r2SCAN+rVV10 and r2SCAN run on P2TeS6 [R3] (remark: signs depend on the cell's orientation) finished: piezoelectric strain coefficient (d11) = -4.0 pC/N, piezoelectric strain coefficient (d14) = 98.1 pC/N, piezoelectric strain coefficient (d15) = -33.9 pC/N, piezoelectric strain coefficient (d22) = 46.6 pC/N, piezoelectric strain coefficient (d31) = 0.2 pC/N, piezoelectric strain coefficient (d33) = -2.6 pC/N